First-principles data

Compound	System	Theory	Remark	Result
C at the Σ3 (112)[1-10] symmetric tilt grain boundary in fcc Ir	1.38 solute atoms per nm²	r2SCAN	this method missed its lab check	ΔE_seg of the lowest-energy segregation site vs. the most stable bulk Ir site (negative = favourable) -1.06 eV
Ti diffusing along the Ir(111)/TiN(111) CSL interface (N termination)	surface cell ratio 16:13, misorientation 13.9°, ε1 = 0.8% and ε2 = 0.8% in TiN	RPBE	the same calculation in r2SCAN missed its lab check; an idealized interface	ΔE for moving the solute from its most stable bulk Ir site to the segregation site (negative = downhill) -1.20 eV